{"compound": "reaction Ru(Me-amd)* → Ru* + Me-amd* on Ru(0001)", "system": "Me-amd: N,N'-dimethylacetamidinate", "method": "harmonic transition-state theory on rev-vdW-DF2", "remark": "this method missed its lab check on barriers", "log10 of the forward rate constant in s⁻¹ (200 °C)": 10.2, "log10 of the forward rate constant in s⁻¹ (300 °C)": 10.6, "log10 of the forward rate constant in s⁻¹ (400 °C)": 11.0, "log10 of the backward rate constant in s⁻¹ (300 °C, per site at unit coverages)": 7.9}
{"compound": "the reaction SiHCl* → SiH* + Cl* on Rh(111)", "method": "harmonic transition-state theory on rev-vdW-DF2", "remark": "this method missed its lab check on barriers", "log10 of the forward rate constant in s⁻¹ (200 °C)": 11.8, "log10 of the forward rate constant in s⁻¹ (300 °C)": 11.9, "log10 of the forward rate constant in s⁻¹ (400 °C)": 12.1, "log10 of the backward rate constant in s⁻¹ (300 °C, per site at unit coverages)": 8.0}
{"compound": "bond scission of adsorbed BHF that gives BH* and F* on iridium (211)", "method": "harmonic transition-state theory on rev-vdW-DF2", "remark": "this method missed its lab check on barriers", "log10 of the forward rate constant in s⁻¹ (200 °C)": 2.8, "log10 of the forward rate constant in s⁻¹ (300 °C)": 4.4, "log10 of the forward rate constant in s⁻¹ (400 °C)": 5.5, "log10 of the backward rate constant in s⁻¹ (300 °C, per site at unit coverages)": 3.5}
{"compound": "dissociation step *CH3C → *CH3 + *C on the Si-terminated (110) facet of Mo5Si3", "method": "harmonic transition-state theory on RPBE//rev-vdW-DF2", "log10 of the forward rate constant in s⁻¹ (200 °C)": -13.9, "log10 of the forward rate constant in s⁻¹ (300 °C)": -9.1, "log10 of the forward rate constant in s⁻¹ (400 °C)": -5.8, "log10 of the backward rate constant in s⁻¹ (300 °C, per site at unit coverages)": -0.6}
{"compound": "loss of a C atom from CH2C* to the Cu(111) surface, leaving CH2* + C*", "method": "harmonic transition-state theory on RPBE//rev-vdW-DF2", "log10 of the forward rate constant in s⁻¹ (200 °C)": -16.4, "log10 of the forward rate constant in s⁻¹ (300 °C)": -11.4, "log10 of the forward rate constant in s⁻¹ (400 °C)": -7.9, "log10 of the backward rate constant in s⁻¹ (300 °C, per site at unit coverages)": 10.5}
{"compound": "the reaction Mo(CH3NCH2)(N(CH3)2)3* → Mo(N(CH3)2)3* + CH3NCH2* on Mo/N-terminated β-Mo2N(001)", "method": "harmonic transition-state theory on optB88-vdW//rev-vdW-DF2", "remark": "the same calculation in rev-vdW-DF2 missed its lab check on barriers", "log10 of the forward rate constant in s⁻¹ (200 °C)": 7.8, "log10 of the forward rate constant in s⁻¹ (300 °C)": 8.7, "log10 of the forward rate constant in s⁻¹ (400 °C)": 9.3, "log10 of the backward rate constant in s⁻¹ (300 °C, per site at unit coverages)": -5.9}
{"compound": "Al(CH3)Cl(ads) → AlCl(ads) + CH3(ads) on Ni(111)", "method": "harmonic transition-state theory on rev-vdW-DF2", "remark": "this method missed its lab check on barriers", "log10 of the forward rate constant in s⁻¹ (200 °C)": 8.4, "log10 of the forward rate constant in s⁻¹ (300 °C)": 9.0, "log10 of the forward rate constant in s⁻¹ (400 °C)": 9.4, "log10 of the backward rate constant in s⁻¹ (300 °C, per site at unit coverages)": 8.2}
{"compound": "reaction cyclo[C(CH2CH3)(SiH)CHCHCHCH]* → cyclo[C(CH2CH3)(Si)CHCHCHCH]* + H* on Si-terminated CoSi2(111)", "method": "harmonic transition-state theory on RPBE//rev-vdW-DF2", "log10 of the forward rate constant in s⁻¹ (200 °C)": 4.5, "log10 of the forward rate constant in s⁻¹ (300 °C)": 6.0, "log10 of the forward rate constant in s⁻¹ (400 °C)": 7.0, "log10 of the backward rate constant in s⁻¹ (300 °C, per site at unit coverages)": 1.9}